{"formula": "bcc W Σ5 (210)[001] symmetrical tilt grain boundary containing Ag", "case": "with 1.11 solute atoms per square nanometre", "xc": "DFT-r2SCAN", "remark": "this method missed its lab check", "segregation energy from its most stable site in bulk W (negative if bound) (most stable site) [eV]": -1.49}
{"formula": "H diffusion along the coincidence interface of W(001) with TiN(001)", "case": "periodic interface cell with 8:9 surface cells, 45° between the lattices, TiN strain -0.2% × -0.2%", "xc": "RPBE", "remark": "the same calculation in r2SCAN missed its lab check; an idealized interface", "segregation energy from its most stable site in bulk W (negative if bound) [eV]": -1.15}